Computed values

LDA run on rhombohedral ZnHfO3 (space group #161) finished: orientationally averaged electronic relative permittivity εr,∞ = 4.727, long-wavelength index of refraction (isotropic average) = 2.174, optical birefringence (extraordinary minus ordinary) = -0.033